Simulation summary

| crystal | symmetry | theory | density ρ [g/cm³] | nearest-neighbor distance averaged over all atoms [angstrom] | lattice parameter along the a axis [angstrom] | b-axis lattice constant [angstrom] | lattice parameter c [angstrom] | conventional unit cell angle β [deg] |
|---|---|---|---|---|---|---|---|---|
| Mg2Al2MnS6 | C2/m | r2SCAN meta-GGA | 2.956 | 2.435 | 6.132 | 10.81 | 6.281 | 109.2 |